compound  symmetry  system  theory  remark  maximum local spin moment [μ_B]
Co2TiSnO6  R3  -  DFT (PBEsol)  -  2.558
FeSi-type CoGe  -  (0 0 1) facet, 6.9-Å-thick slab  DFT (PBE)  -  0.490
rutile GeO2  -  nitrogen substituting for oxygen (N(O)), 1 out of 16  DFT (r2SCAN)  doubtful  0.626
NiTiCl6  R3  sheet, 1-layer-thick film  rev-vdW-DF2  -  1.392